Bi1 Sb1 Te3 (space group P2/m, no. 10), point defect Li$_{\mathrm{Sb}}$, alloy with ordered site occupancies | r2SCAN+rVV10 | QTAIM charge of the Li atom with the defect in the -2 charge state 0.89 e